First-principles data

* InPb, (010) film, about 10 Å thick ({110} on the underlying cubic axes), with Sn for the outermost In: GGA-PBEsol (remark: doubtful) density of electronic states g(E) within roughly 0.2 eV on either side of the Fermi level 0.492 states/eV per atom
* Ni$_{2}$CuAl$_{3}$ (#65), (010) facet, 18.4 Å film: GGA-PBEsol density of electronic states g(E) within roughly 0.2 eV on either side of the Fermi level 0.338 states/eV per atom